DFT results

r²SCAN gives L12 CoNi3 a modulus of rigidity of 92.0 GPa, a Young's modulus (Y) of 241 GPa, a Poisson's ratio (μ) of 0.31, a theoretical density of 9.16 g cm⁻³, an incompressibility K of 213 GPa and a universal anisotropy of 0.66.